{"compound": "BN", "space_group": "F-43m", "system": "O on N's site next to a vacancy of B, charge 0, spin 1, about C3v symmetry", "method": "PBEsol on HSE06 geometries", "remark": "such values missed their lab check; not corrected for spin contamination", "zero-field splitting D (spin-spin part only) [MHz]": 3293, "size of the zero-field splitting E (spin-spin part only) [MHz]": 0.00}
{"compound": "4H-silicon carbide", "system": "F interstitial next to Mg substituting for Si, 4H phase, +1 charge state, spin-1 state, on the Si k site, near-Cs symmetry", "method": "DD-PBE0 on HSE06 geometries", "remark": "such values missed their lab check; not corrected for spin contamination; D's sign means little", "zero-field splitting D (spin-spin part only) [MHz]": 1394, "size of the zero-field splitting E (spin-spin part only) [MHz]": 457}